compound	symmetry	functional	result
Mg4Cd2TeSe5	#1	WC	cell volume per atom 28 Å³ per atom
B5N4P	#82	GFN1-xTB (tight binding)	bulk elastic modulus 309 GPa